Computed values

| formula | symmetry | system | theory | remark | result |
|---|---|---|---|---|---|
| Ruddlesden–Popper Zr2Ba3O7 | - | arsenic-on-oxygen substitution (site 1 of 3), site fraction 1/14 | GGA-PBEsol | doubtful: the moment doesn't fit the electron count, so bands are partly filled on this k-mesh | net spin magnetic moment per cell 0.873 μ_B; maximum site-projected spin moment 0.294 μ_B |
| AgKGeF6 | F-43m | neutral vacancy on the potassium sublattice, periodic cell with 36 atoms | PBEsol+D3(BJ) | doubtful | net spin magnetic moment per cell 0.001 μ_B; maximum site-projected spin moment 0.000 μ_B |
| Ga3PAs2 | P63mc | In substituting for Ga (next to 4 As), 1 in 18 | GGA-PBEsol | - | unit-cell parameter a 3.951 Å; lattice parameter c 19.57 Å; average nearest-neighbor distance at the 4-coordinate dopant site 2.578 Å; relative change in volume per atom 1.268 % |
| GeSi2N4 | R3m | neutral Si vacancy (4-fold site), 28-atom cell | GGA-PBE | - | mean radial shift ⟨Δr⟩ of the defect's first neighbours (negative if inward) 0.231 Å; displacement d_max of the most displaced host atom 0.267 Å |
| GaIn5N6 | P3m1 | neutral vacancy on the nitrogen sublattice (site 6 of 6), 36-site supercell, all Δμ = 0 relative to the elemental phases | LDA | doubtful: it includes the strain energy of another functional's geometry | formation energy E_f 2.31 eV |
| OsMo | P-6m2 | - | GGA-PBE | doubtful: it includes the strain energy of another functional's geometry | formation energy 0.10 eV atom⁻¹ |
| TiSi | - | (001) film, about 10 Å thick, with Al for the outermost Si | GGA-PBE | - | calculated Eg 0.00 eV |
| Sn3HfO8 | C222 | neutral vacancy on the tin sublattice (site 1 of 2), periodic cell with 36 atoms | r²SCAN | - | net spin magnetic moment per cell 4 μ_B; maximum site-projected spin moment 0.758 μ_B |